DFT results

When a (110) film of CaLaS2 (about 12 Å thick ({100} on the underlying cubic axes), with Pb for the outermost Ca) is calculated with PBEsol+SOC, the electronic density of states near the Fermi level (within about 0.2 eV) is 0.468 states/eV per atom.

When Al_In in In2Ni4Sr in I4/mcm (1 in 8) is calculated with PBEsol, the substitution energy E_sub is -0.70 eV.